RhSb2 (P21/c), (001) surface, 9.0 Å film | GGA-PBEsol | specific surface energy 1.01 J/m^2
Ba3ZrTi2O9 (P-3m1) | GGA-PBEsol | theoretical widest band gap in the vicinity of the Fermi level 2.129 eV | theoretical HOMO-LUMO energy gap ΔE$_{HL}$ 2.129 eV
MgRh4Ge6 (I-42m), (001) surface, 13.6 Å film | r²SCAN+SOC | workfunction 5.07 eV
VOF3 (Cmc21), sheet, 1 layer | HSE06+D3 | electron affinity 6.27 eV